Simulation summary

formula & symmetry & theory & result \\
\hline
BaCuAu & No. 194 & DFT (r2SCAN) & crystal density 8.31 g/cm3; formation energy with respect to competing phases 58 meV per atom; cohesive energy 3.59 eV atom⁻¹; density of states at the Fermi level 0.36 per eV per atom \\
LaCoGeH & P4/nmm & DFT-PBEsol & crystal density 7.20 g/cm3; density of states at the Fermi level 0.58 per eV per atom \\